A sheet of Hf3S5Te in R3 (2 layers) was studied in PBE+D3(BJ), where its average nearest-neighbour interatomic distance equals 2.578 Å, its separation of the outermost nuclei along the surface normal equals 9.445 Å and its mean interlayer distance equals 6.098 Å.

Within PET-OMat-S (machine-learned potential), ordered Hf0.5Ti0.5O2 in Pc is found to have a cell volume per atom of 11.0 Å³/atom.

A (010)-oriented surface of ordered In0.5Ga0.5As0.5P0.5 in Pmc21 (14.3 Å slab) was studied in AM05, where its ionisation energy equals 4.74 eV.

Within PBE+D3(BJ), an atomically thin sheet of ordered GeAs0.5P0.5 is found to have an ionisation energy of 5.35 eV.